First-principles data

Q: What does PBEsol ΔSCF on r2SCAN+rVV10 geometries give for a C atom (in C9H24N3Zr; bonded to 3 H and N; C-N 1.44 Å; one of 2 alike) of reacted Zr(NEtMe)4 (split into C9H24N3Zr (on O and Si) and C3H8N (on Si)) on dehydrated a-SiO2 surface carrying free OH groups (1.4 per nm²) alongside strained, exposed Si atoms (adsorbate coverage of 0.69 per nm²) (remark: its lab check passed, but had no case like this; one small patch, and a learned potential made the glass; the surface is metastable, as it has a lower form; other products may be lower)?
A: The C 1s core-level binding energy (CLBE, from the surface's pre-adsorption vacuum level, aligned to one measured peak) is 290.85 eV.

Q: What does PBEsol ΔSCF on r2SCAN+rVV10 geometries give for an F atom (bonded to C; one of 7 alike) of intact adsorbed octafluorocyclobutane on bare α-Al2O3(0001) (coverage 0.73 per nm²) (remark: its lab check passed, but had no case like this; less sure, as electrons probably drifted into a level that the hole pulls down)?
A: The F 1s core-level binding energy (CLBE, from the surface's pre-adsorption vacuum level, aligned to one measured peak) is 694.56 eV.